DFT results

Crystal  Space group  Theory  V/N [Å3/atom]
Cs2GeTe3O12  R-3m  r2SCAN meta-GGA  14.2
Ca2Pd2Ga  C2/c  r2SCAN meta-GGA  21.3
Li4VO4F  Cc  r2SCAN meta-GGA  11.1
Cs4Fe2O5  C2/c  r2SCAN+U+rVV10  22.0
Os3Si7  Im-3m  r2SCAN meta-GGA  15.0
ZnTi2N MAX phase  -  r2SCAN meta-GGA  13.0
MgSbF5  P2_1/c  r2SCAN meta-GGA  13.7
Al7La2  C2/m  r2SCAN meta-GGA  21.3